First-principles data

- HfTiSi (space group P-62m): r2SCAN (remark: metallic, and in good metals electrons carry most of the heat) electronic thermal conductivity LσT at 300 K (Wiedemann–Franz) 27 W/(m K), K/G 1.56, longitudinal acoustic velocity 5.84 km/s, transverse sound velocity 3.43 km/s, average elastic wave velocity vm 3.80 km/s, characteristic Debye temperature Θ 440 K, κL,min 1.1 W/(m K)
- NiCu (space group P4/nmm, #129): r2SCAN (remark: metallic, and in good metals electrons carry most of the heat) PBEsol Wiedemann-Franz electronic thermal conductivity κel at 300 K 240 W/(m K), K/G 2.42, longitudinal acoustic velocity 5.62 km/s, transverse sound velocity 2.90 km/s, average elastic wave velocity vm 3.25 km/s, characteristic Debye temperature Θ 435 K, κL,min 1.3 W/(m K)